Simulation summary

DFT (LDA) predicts that neutral antisite gallium on the arsenic sublattice (GaAs) in luzonite-type In₀.₇₅Ga₀.₂₅As [No. 215] (32-atom cell) has an average nearest-neighbor outward relaxation at the defect site of -0.028 Å and a largest atomic shift in the host crystal of 0.062 Å.
PBE+D3(BJ) predicts that Bi2SbAsS4I4 [Pm] has a calculated density of 5.994 g cm⁻³, a mean nearest-neighbor separation of 2.712 Å, a lattice constant a of 8.448 Å, a cell parameter along the b axis of 4.042 Å, a c-axis length of 10.15 Å and an interaxial angle β in the conventional cell of 90.13 deg.
WC predicts that a (111)-oriented bcc chromium metal surface (5.7 Å film) (remark: doubtful) has a density of states N(E) averaged over approximately E_F ± 0.2 eV of 1.150 states/eV per atom.
SevenNet-l3i5 (machine-learned potential) predicts that a copper-for-lead substitution (CuPb) (site 2 of 2) in lead zirconate titanate 50/50 [No. 99] (1 in 6) has a substitutional energy of 2.0 eV.
rSCAN predicts that La₉Pd₄Pt₂ [No. 1] (remark: doubtful: it includes the strain energy of another functional's geometry) has an energy of mixing ΔE_mix (reference states: La₃Pt₂ and La₃Pd₂, both in space group R3̄) of -2.105 meV/atom.
SCAN gives a sheet of GeSSe (remark: doubtful) an electron affinity χ of 6.0 eV.
DFT (LDA) gives Cd₂Zn₃S₃Se₂ [No. 160] a bulk modulus K of 72 GPa.
PET-OMat-S (machine-learned potential) predicts that a (100)-oriented Hf₂Al₃ surface [No. 43] (4.7 Å film) has a surface energy of 1.7 J m⁻².